Simulation summary

compound & symmetry & system & method & remark & result \\
\hline
low-density non-crystalline InGaZnO$_{4}$ (mass density 5.53 g/cm³) & - & O atom (bonded to 1 In, 1 Ga and 1 Zn at 1.85 to 2.10 Å), pristine, quenched model 4 & r2SCAN with semicore states & such values missed their lab check; a learned potential made the glass & ¹⁷O C_Q 4.90 MHz \\
polar orthorhombic (Pca21) Hf0.5Zr0.5O2 with V on 12.5% of the cation sites and compensating vacancies on 3.12% of the cation sites & - & stress-free, one quasi-random Zr14Hf13V4O64 cell, uniform polarization reversal with the polar and spacer layers swapping roles & GGA-PBEsol & the same calculation in r2SCAN+rVV10 missed its lab check; real films switch at far lower fields & intrinsic coercive field from max. dE/dP along the path, forward switching 9.6 MV/cm; intrinsic coercive field from max. dE/dP along the path, backward switching 8.5 MV/cm \\
bare ($\bar{1}$11) surface of monoclinic HfO$_{2}$ & - & reaction Hf(OCH3)3* + CH3OH(g) → Hf(OCH3)4* + H* (on O) at a top Hf atom (originally bonded to 6 O), simulation cell with a 1.31 nm² cross-section parallel to the surface & r2SCAN+rVV10 & not checked against measurements; a state may be metastable & reaction energy of the ligand's uptake -0.93 eV \\
gas-phase reaction Zr(N(CH3)2)4 + Si(NH2)4 → Zr(NHSi(NH2)3)(N(CH3)2)3 + HN(CH3)2 & - & second reactant: a molecular model of an amino group; surface modeled: silicon nitride & ωB97M-V//ωB97X-D3(BJ) & not checked against measurements; the new group bends back onto the metal, which a surface may not allow & ΔH$_{rxn}$ at 298 K -41.9 kJ mol⁻¹; reaction Gibbs free energy (T = 100 °C, p = 1 bar) -42.6 kJ mol⁻¹; reaction Gibbs free energy (T = 200 °C, p = 1 bar) -42.6 kJ mol⁻¹; reaction Gibbs free energy (T = 300 °C, p = 1 bar) -42.5 kJ mol⁻¹; reaction Gibbs free energy (T = 400 °C, p = 1 bar) -42.4 kJ mol⁻¹ \\
geminal-silanol-terminated α-quartz SiO$_{2}$(0001) (9.7 OH nm⁻²) & - & etch step (*O)2SiF2 + HBr(g) → (*O)SiBrF2 + *OH (HBr breaking the Si-O back bond), computational cell spanning 1.44 nm² in the surface plane & HSE06-D3(BJ)//r2SCAN+rVV10 with a CCSD(T) cluster correction & r2SCAN+rVV10 missed its lab check on barriers & activation barrier relative to the adsorbed reactants 1.95 eV; E$_{TS}$ (relative to separated reactants) 1.44 eV; E$_{a}$ (reverse) 0.64 eV \\
Si & - & C substitutional adjacent to a Zn substitutional, defect charge 0, point group C3v & HSE06 at r2SCAN's lattice & another spin is lower in r2SCAN & mean C–Si distance over 3 neighbors of the defect C atom in a 64-site cell with one k-point 1.954 Å \\
gas-phase reaction Hf(CH3O)(MeCp)2(CH3) + HOSiH2OSiH2OH → Hf(OSiH2OSiH2OH)(CH3O)(MeCp)(CH3) + MeCpH & - & second reactant: a molecular model of a pair of neighbouring silanols; surface modeled: silica; MeCpH: 1-methylcyclopentadiene & ωB97X-D3(BJ) & - & reacting Hf-C bond length in reactant 1 2.50 Å; Hf–C Mayer bond order in the first reactant (reacting bond) 1.63; atomic charge of Hf in the first reactant from Hirshfeld population analysis 0.56 e; reacting H-O bond distance in reactant 2 0.97 Å; Mayer bond order in reactant 2 of the H–O bond involved in the reaction 0.93 \\
H-covered Si(001)-2×1, with its top two layers of Ge & - & reaction H* + H* → H2(g) (recombinative desorption) at neighbouring atoms of two dimers in one row (Ge-H and Ge-H), cell cross-section 2.36 nm² parallel to the surface & transition-state theory on HSE06-D3(BJ)//r2SCAN+rVV10 & r2SCAN+rVV10 missed its lab check on barriers & log10 k (k in s⁻¹) at 400 °C 1.7; log10 k (k in s⁻¹) at 600 °C 4.7; log10 k (k in s⁻¹) at 800 °C 6.5; log10 k (k in s⁻¹) at 1000 °C 7.8 \\
cubic Ag & Fm$\bar{3}$m & unsupported (100) film with a thickness of 0.62 nm, made, 3-atomic-layer film with current flowing along [001] at 300 K & PBEsol on rescaled r2SCAN geometries & not checked against measurements & ballistic Landauer conductance per width 7.32 G₀/nm; Sharvin conductance per unit area 0.933 ×10¹⁵ S/m²; conductance per unit cross section relative to bulk in the ballistic limit 1.07; conductivity relative to bulk at the same constant relaxation time 0.951 \\
N_O in amorphous In-Ga-Zn-O (In:Ga:Zn = 3:2:1) & - & O site, first coordination shell in the undefected structure: 3 In at 2.08, 2.13, 2.27 Å & r²SCAN & a learned potential made the glass; not checked against measurements, and a related check on crystals missed; a single hole may be bound too weakly; one site in one model & trap depth E$_{c}$ − E$_{t}$ (+/0) 0.59 eV; trap depth E$_{c}$ − E$_{t}$ (0/-) 0.73 eV; trap level E$_{t}$ − E$_{v}$ (+/0) 0.71 eV; trap level E$_{t}$ − E$_{v}$ (0/-) 0.57 eV \\
wurtzite AlN with Ca on 8.33% of the cation sites and O on 8.33% of the anion sites & - & stress-free, one quasi-random Al44Ca4N44O4 cell & DFT-LDA & not checked against measurements & lattice parameter a 3.141 Å; c-axis lattice parameter 4.964 Å \\
NaCl-type ZnO with Mg substituting 66.7% of the cations & - & fully relaxed, single Mg$_{32}$Zn$_{16}$O$_{48}$ SQS & GGA-PBEsol & not checked against measurements & lattice parameter a 4.232 Å \\
cubic Rh & Fm$\bar{3}$m & (111) cleavage with Si replacing Rh atoms at the fracture plane, 4.0 Si atoms/nm² (1 per 4 primitive surface cells), charge-neutral supercell, cleaved between atomic layers 2.19 Å apart & r²SCAN & - & energy per unit area to pull the two half-crystals rigidly apart by 0.25 Å 0.430 J m-2; energy per unit area to pull the two half-crystals rigidly apart by 0.45 Å 1.063 J m-2; energy per unit area to pull the two half-crystals rigidly apart by 0.65 Å 1.713 J m-2; energy per unit area to pull the two half-crystals rigidly apart by 0.9 Å 2.416 J m-2; energy per unit area to pull the two half-crystals rigidly apart by 1.4 Å 3.380 J m-2; energy per unit area to pull the two half-crystals rigidly apart by 2.2 Å 4.059 J m-2 \\
loss of NH$_{2}$ from NbO(NH$_{2}$)$_{2}$ to give NbO(NH$_{2}$) in the gas phase & - & - & r2SCAN-D4//ωB97X-D3(BJ) & not checked against measurements & ΔE$_{diss}$(0 K) 4.40 eV \\
wurtzite-structure GaN containing 25 at.% calcium and 25 at.% hafnium relative to total cations & - & fully relaxed, single Ga$_{24}$Ca$_{12}$Hf$_{12}$N$_{48}$ SQS & GGA-PBEsol & not checked against measurements & lattice parameter a 3.447 Å; c-axis lattice parameter 5.289 Å \\
elementary step Al(N(CH$_{3}$)$_{2}$)3* + TiBr$_{4}$* → Al(N(CH$_{3}$)$_{2}$)3Br* + TiBr$_{3}$* over Al$_{3}$Ti(110) with Al termination & - & - & rev-vdW-DF2 & this method puts whole depositions too far uphill; the program warned about an electronic state & reaction energy at infinite separation of the adsorbed species 0.47 eV \\
amorphous HfO$_{2}$ with 6.7 OH per 100 Å² of surface & - & methoxo(methyl)bis(methylcyclopentadienyl)hafnium adsorbed on a full inhibitor layer of butylphosphonic acid (bound by BuPO3H2 + OH* → PC4H10O3* + H2O; 3.3 per nm²), cell footprint 1.19 nm² & transition-state theory on optB88-vdW//r2SCAN+rVV10 & not checked against measurements; one patch of a glass that a learned potential made; with estimated vibrations & Arrhenius activation energy of molecular desorption at 250 °C 1.07 eV; log10 of the rate coefficient for molecular desorption in s⁻¹ at 150 °C 6.0; log10 of the rate coefficient for molecular desorption in s⁻¹ at 250 °C 8.5; log10 of the rate coefficient for molecular desorption in s⁻¹ at 350 °C 10.1 \\
CH$_{3}$C(O)OOH + Si(OH)(CH$_{3}$)(SiH$_{3}$)$_{2}$ → CH$_{3}$COOH + Si(OH)(CH$_{3}$)(SiH$_{3}$)(OSiH$_{3}$) (in water) & - & in pure water, 1 M undissociated molecules, continuum solvation only & DLPNO-CCSD(T)/CBS//B3LYP-D4 plus ωB97M-V/SMD solvation & checked against only a few measurements & Gibbs free energy change for the reaction at 25 °C -543.9 kJ mol⁻¹ \\
amorphous Y2O3 & - & reaction Y-O + H2O → Y-OH + H-O of one molecule with one Y-O bond, at one 3.91 Å bond picked for a low transition state, with the attacked Y bonded to 5 O, and the leaving O to 3 Y at angles of 81°, 89° and 136° to the bond, in the product & r2SCAN+rVV10 & a learned potential made the glass; other bonds change too; the molecule falls apart with no barrier; the attacked bond doesn't fully break & separation between the Y under attack and the departing O 4.06 Å; r(Y_attacked–O_molecule) 2.35 Å; r(O_mol···H_transferred) 1.31 Å; internuclear distance r from the migrating H to the leaving-group O 1.11 Å \\
monoclinic Bi$_{4}$I & C2/m & r2SCAN-optimized geometry with lattice parameters b < c < a & PBEsol + Boltzmann transport with a constant relaxation time & the same calculation in r2SCAN missed its lab check on Hall coefficients for a constant mean free path; without dispersion, so weakly bound layers or chains may lie too far apart; the mean Hall coefficient's sign depends on the scattering that is assumed; so anisotropic that a polycrystal's value can lie far from the mean & low-field ordinary Hall constant at 295 K, averaged over field directions (positive if hole-like) -7.10 ×10⁻¹⁰ m³/C \\
ruthenium (0001) surface, bare before adsorption, with 1.3 × 10¹⁴ S atoms/cm² adsorbed & - & reaction S(g) → S(surface), simulation cell with a 0.76 nm² cross-section parallel to the surface & r2SCAN+rVV10 & this method missed its lab check & mean ΔE$_{rxn}$ from zero up to this coverage -6.14 eV \\
wurtzite-phase AlN (0001) layer between two grounded Re (0001) contacts & - & 8 cation planes thick, hcp Re strained to fit the film, abrupt single-domain model & r2SCAN+rVV10 & not checked against measurements & lower principal value of the electrode's lattice-mismatch strain when fitted to the film (positive if stretched) -2.6 %; upper principal value of the electrode's lattice-mismatch strain when fitted to the film (positive if stretched) -2.6 % \\
AlN & - & interstitial O, net charge 0 e & r²SCAN & - & mean Bader charge on 2 Al atoms at 2.8 Å from the defect centre 2.40 e; mean Bader charge on 2 N atoms at 2.9 Å from the defect centre -2.40 e; mean Bader charge on 2 N atoms at 3.2 Å from the defect centre -2.39 e; QTAIM charge of a single Al atom 3.4 Å away from the defect centre 2.40 e; QTAIM charge of a single N atom 3.5 Å away from the defect centre -2.40 e; QTAIM charge of a single Al atom 3.8 Å away from the defect centre 2.41 e \\
acetylacetone (enol) adsorbed on TiN(111), with a full layer of NH in the places of the next N & - & intact molecule, surface coverage 1.08 nm^-2 & vdW-DF2 & not checked against measurements; an idealized termination & adsorption energy (negative if bound) -0.54 eV \\
clean tungsten (110) surface & - & reaction FC6H4NH2 → C6H5FN* + H* (by N-H scission), cell footprint 1.13 nm² & r2SCAN+rVV10 & - & q$_{Bader}$ of the reacting W atom at the transition state 0.28 e; q$_{Bader}$ of the reacting N atom at the transition state -1.19 e; q$_{Bader}$ of the reacting H atom at the transition state 0.02 e \\
bare (001) surface of C54-TiSi$_{2}$ & - & reacted SiH2I2 (split into SiH2 (on Si and Ti) and 2 × I (on Ti)), adsorbate coverage of 0.64 per nm² & r2SCAN on r2SCAN+rVV10 geometries & the thin slab distorts; the surface is metastable, as it has a lower form; other products may be lower & WF after adsorption 4.49 eV \\
gaseous CBrI2⁻ & - & singlet, anion of: bromodiiodomethyl radical & ωB97X-D3(BJ) & - & mode 1 harmonic frequency (6 modes sorted low to high) 105 cm⁻¹; mode 2 harmonic frequency (6 modes sorted low to high) 117 cm⁻¹; mode 3 harmonic frequency (6 modes sorted low to high) 158 cm⁻¹; mode 4 harmonic frequency (6 modes sorted low to high) 434 cm⁻¹; mode 5 harmonic frequency (6 modes sorted low to high) 507 cm⁻¹; mode 6 harmonic frequency (6 modes sorted low to high) 519 cm⁻¹ \\
rutile TiO2 & P42/mnm & interstitial B & r2SCAN with HSE06 band edges + a polaron self-interaction correction & a lower state may be missing & ZPL energy for hole capture by the +2 charge state 3.23 eV; relaxation energy for hole capture in charge state +2 0.70 eV; average vibrational quantum for hole capture by a center of charge +2 84 meV; lower-bound Huang-Rhys factor for capture of a hole by the defect with charge +2 8.4; classical nonradiative hole-trapping barrier (defect charge +2 before capture) 2.27 eV; emission linewidth at 300 K for hole capture by the +2 charge state 0.59 eV \\
CHCO* → CCO* + H* on Cu(111) & - & - & RPBE//rev-vdW-DF2 & - & E$_{a}$ from the adsorbed reactant 0.94 eV \\
neutral H atom interacting with a neutral Ba atom in vacuum & - & lowest state identified, atoms colliding head-on, vs. initial relative kinetic energy & scalar-relativistic LDA & not checked against measurements & minimum internuclear distance at a collision energy of 1000 eV 0.2155 Å; minimum internuclear distance at a collision energy of 3000 eV 0.115 Å \\
Fe(CO)$_{3}$⁻ + N$_{2}$ dissociation channel of gas-phase Fe(CO)$_{3}$(N$_{2}$)⁻ & - & - & ωB97M-V//ωB97X-D3(BJ) & not checked against measurements; a ground state's spin is unsure & D(0 K) 0.70 eV \\
NaCl-type GaN with Sc substituting 8.33% of the cations & - & fully relaxed, single Ga$_{44}$Sc$_{4}$N$_{48}$ SQS & r²SCAN & - & lattice parameter a 4.245 Å \\